Compound & Method & Remark & Result \\
\hline
2D heterostructure Ca(OH)$_2$/PtS$_2$ & r2SCAN+rVV10 with HSE06 band edges & - & conduction band offset E$_c$(Ca(OH)$_2$) − E$_c$(PtS$_2$) 3.20 eV \\
2D heterostructure ZrSeS/SnSe & r2SCAN+rVV10 with HSE06 band edges & unreliable, as it has next to no gap & conduction band offset E$_c$(ZrSeS) − E$_c$(SnSe) -1.25 eV \\
2D heterostructure HfSe$_3$/SnSe$_2$ & r2SCAN+rVV10 with HSE06 band edges & - & conduction band offset E$_c$(HfSe$_3$) − E$_c$(SnSe$_2$) 0.367 eV \\
Ca(OH)2 on PdS2 & r2SCAN+rVV10 with HSE06 band edges & - & conduction band offset E$_c$(Ca(OH)$_2$) − E$_c$(PdS$_2$) 2.93 eV \\
2D heterostructure PtSeTe/InSe & r2SCAN+rVV10 with HSE06 band edges & - & conduction band offset E$_c$(PtSeTe) − E$_c$(InSe) 0.314 eV \\
AlOCl on SbI3 & r2SCAN+rVV10 with HSE06 band edges & - & conduction band offset E$_c$(AlOCl) − E$_c$(SbI$_3$) 2.63 eV \\
2D heterostructure MoSTe/MoS$_2$ & r2SCAN+rVV10 with HSE06 band edges & - & conduction band offset E$_c$(MoSTe) − E$_c$(MoS$_2$) 0.806 eV \\